First-principles data

triclinic Ga₂MgSe₃Te (space group P1) by DFT (LDA) => theoretical bandgap 1.50 eV
CuAl2-type CuIn₂ by DFT-r2SCAN => volume 19.5 Å³ per atom
monoclinic Pb₃Sr₂BaS₆ (space group C2/m) by DFT-r2SCAN (remark: without LO-TO splitting) => top zone-centre optical mode 244 cm^-1
trigonal hafnium tungstate (space group P3̄m1), +1.6% equibiaxial strain in (0001) by r²SCAN+D3(BJ) (remark: doubtful: it relaxed to a cell whose proportions differ from the given one's by over 8%) => volume 15.5 Å³ per atom
Tl2BaSn2Te4 (space group C2/m) by DFT (LDA) => theoretical bandgap 0.33 eV
Au3SeF2 (space group Immm) by DFT-PBEsol => heat of formation -0.28 eV per atom
cubic Ru₂Ti (space group Fd3̄m) by WC => lowest zone-center optical phonon frequency (negative if imaginary) -68.16 cm^-1
Ga4B2As3Sb3 (space group P3m1), +1% biaxial strain in the (0001) plane by DFT-r2SCAN => volume 23.0 Å³ per atom
tetragonal aluminum monophosphide (space group P4₂/mnm) by DFT-HSE06 => theoretical lowest direct band-gap energy E_dir 2.597 eV; vs expt.: AlP (F-43m): smallest direct gap = 3.62 eV
monoclinic Zn₂HgMgTeSe₃ (space group Cm) by DFT-PBEsol => vL (polycrystal) 3.696 km/s, aggregate shear-wave velocity VS 1.833 km/s, ΘD (elastic) 206.3 K
tetragonal CaCsRbH₄ (space group I4mm) by HISS+SOC => theoretical lowest direct band-gap energy E_dir 4.664 eV
orthorhombic AlGa₃InAs₅ (space group Imm2) by r²SCAN+D4 => volume 23.6 Å³ per atom
WCuPtNi (space group I-4m2) by DFT-PBEsol => compression modulus 270 GPa
monoclinic InYSi₂O₇ (space group C2) by DFT (LDA) => hole conductivity effective mass (directional harmonic mean) 2.553 m_e
Cs2SI3ClBr2 (space group Fmm2) by PET-MAD-S 1.6 (machine-learned potential) => heat of formation -1.01 eV per atom
baddeleyite-type titanium(IV) oxide, (001) plane strained biaxially by +3%, remaining dimensions unchanged by B3PW91 => theoretical bandgap 4.19 eV; vs expt.: unstrained TiO2 (phase not stated): band gap = 3.0 eV (bulk)